Calculated properties

According to PET-MAD-S 1.6 (machine-learned potential), the (010) surface of CaV2O6 [C2/m] (3.7 Å film) has a surface energy σ of 0.44 J/m2.